Simulation summary

amorphous Mg0.9P0.1O1.15/GaN by DFT (r2SCAN) (remark: a learned potential made the glass) => ρ (insulator) 2.793 g cm⁻³, electronic contribution to the insulator's dielectric constant 2.703
fcc Cu(111)/monoclinic Cu2GeSe3(010) by r2SCAN+rVV10 => minimum distance across the interface d_min 2.32 Å, interface dipole barrier 0.03 eV